First-principles data

According to anisotropic Eliashberg theory in PBEsol, ThSnPo in I4/mmm has a superconducting temperature by anisotropic Eliashberg theory of 0.0 K.
At the anisotropic Eliashberg theory in PBEsol level, NaSrAu4 in F-43m shows a superconducting temperature by anisotropic Eliashberg theory of 0.0 K.
According to anisotropic Eliashberg theory in PBEsol, CsCl-type MgRh has a superconducting temperature by anisotropic Eliashberg theory of 0.0 K.
At the anisotropic Eliashberg theory in PBEsol level, Sc2MgTl in Fm-3m shows a superconducting temperature by anisotropic Eliashberg theory of 0.0 K.
At the anisotropic Eliashberg theory in PBEsol level, ThRh2Ge2 in I4/mmm shows a superconducting temperature by anisotropic Eliashberg theory of 0.3 K.
At the anisotropic Eliashberg theory in PBEsol level, LaCuGeH in P-3m1 shows a superconducting temperature by anisotropic Eliashberg theory of 0.4 K.
At the anisotropic Eliashberg theory in PBEsol level, TiNbC2 in P6_3/mmc shows a superconducting temperature by anisotropic Eliashberg theory of 20.3 K.
At the anisotropic Eliashberg theory in PBEsol level, Sc3CoAl3Ge2 in P-62m shows a superconducting temperature by anisotropic Eliashberg theory of 0.0 K.
According to anisotropic Eliashberg theory in PBEsol, AcOsN3 in Pm-3m has a superconducting temperature by anisotropic Eliashberg theory of 3.7 K.
At the anisotropic Eliashberg theory in PBEsol level, ReRh2 in Cmcm shows a superconducting temperature by anisotropic Eliashberg theory of 0.1 K.
According to anisotropic Eliashberg theory in PBEsol, NaCa2 in I4/mmm has a superconducting temperature by anisotropic Eliashberg theory of 0.0 K.
According to anisotropic Eliashberg theory in PBEsol, LiAu3 in Pm-3m has a superconducting temperature by anisotropic Eliashberg theory of 0.0 K.
According to anisotropic Eliashberg theory in PBEsol, SrCd3Ge in I4mm has a superconducting temperature by anisotropic Eliashberg theory of 0.0 K.
According to anisotropic Eliashberg theory in PBEsol, BaLaSi4 in I-4m2 has a superconducting temperature by anisotropic Eliashberg theory of 2.1 K.
Measurements on LaRhP (phase not stated) find a superconducting temperature of 2.5 K. According to anisotropic Eliashberg theory in PBEsol, LaRhP in P6_3/mmc has a superconducting temperature by anisotropic Eliashberg theory of 14.2 K.
Measurements on LaRhSi3 (I4mm) find a superconducting temperature of 2.7 K (tI10 (BaNiSn3 type)). According to anisotropic Eliashberg theory in PBEsol, LaRhSi3 in I4mm has a superconducting temperature by anisotropic Eliashberg theory of 1.0 K.